First-principles data

hydroxylated α-cristobalite SiO<sub>2</sub>(101) surface with a single-silanol density of 4.9 OH/nm², etch step (*O)3Si(OH) + HF(g) + H2O(g) → (*O)3SiF + H2O(g) + H2O(g) (HF replacing OH, with H2O as the proton's relay), 1.63 nm² supercell / r2SCAN+rVV10 / zero-point correction to the activation barrier (from the adsorbed state): 0.03 eV / zero-point correction to the transition-state energy (relative to the separated reactants): 0.22 eV / zero-point correction to the co-adsorption energy of both molecules before reaction: 0.19 eV / zero-point correction to the reaction energy (from the separated reactants to the separated products): 0.01 eV
clean GaAs(110), etch step NF3(g) → F (on 1 Ga) + NF2 (on 1 As) (NF3 breaking its N-F bond), cell area 1.35 nm² / r2SCAN+rVV10 / zero-point correction to the activation barrier (from the adsorbed state): -0.04 eV / zero-point correction to the transition-state energy (relative to the separated reactants): -0.02 eV / zero-point correction to the adsorption energy before reaction: 0.03 eV / zero-point correction to the reaction energy (from the separated reactants to the product): -0.01 eV
clean monoclinic ZrO<sub>2</sub>(-111) surface, etch step NF3(g) → 2 F (each on 1 Zr) + F (on 2 Zr) + N (on 1 O), which forms NO, with the surface's Zr-O and Zr-O parted, where the NO is held as a cation (NF3 breaking its N-F bond), 1.33 nm² supercell / r2SCAN+rVV10 / zero-point correction to the activation barrier (from the adsorbed state): -0.04 eV / zero-point correction to the transition-state energy (relative to the separated reactants): -0.01 eV / zero-point correction to the adsorption energy before reaction: 0.04 eV / zero-point correction to the reaction energy (from the separated reactants to the product): 0.01 eV